Simulation summary

Task: estimate the rev-vdW-DF2 result for matlockite-type BaFCl [P4/nmm].
Answer: calculated smallest valence-to-conduction band gap at the same k-point 5.296 eV

Q: What does DFT (PBE) give for anatase-type SnO<sub>2</sub>?
A: The calculated smallest valence-to-conduction band gap at the same k-point is 2.064 eV.
Experimentally, SnO2 (P42/mnm) has a band gap of 3.5 eV (approximate).

Q: What does DFT (PBE) give for PbAl<sub>2</sub>HfO<sub>6</sub> [P4/mmm] (P = 6 GPa)?
A: The calculated smallest valence-to-conduction band gap at the same k-point is 3.054 eV.

Task: estimate the PBE0 result for LaScSi2O7 [C2] (at 8 GPa).
Answer: calculated smallest valence-to-conduction band gap at the same k-point 7.741 eV